DFT results

orthorhombic Al<sub>3</sub>Ba<sub>2</sub>Ge<sub>4</sub>Ni (space group C222, no. 21)
functional: DFT-PBEsol
average nearest-neighbor distance around Ni (CN = 4): 2.461 Å

orthorhombic CuNi<sub>2</sub>Ta<sub>4</sub> (space group Cmmm, no. 65)
functional: DFT-r2SCAN
average nearest-neighbor distance around Ni (CN = 4): 2.442 Å

monoclinic K<sub>4</sub>NiSe<sub>4</sub>Zn (space group C2/m, no. 12)
functional: DFT-HSE06
average nearest-neighbor distance around Ni (CN = 4): 2.394 Å
average nearest-neighbor distance around Zn (CN = 4): 2.551 Å